Computed values

crystal, symmetry, case, theory, remark, surface formation energy [J m-2]
Al₄InP₃As₂ (010), Cm, 6.0 Å thick layer, PBE+D3(BJ), doubtful: it includes the strain energy of another functional's geometry, 1.01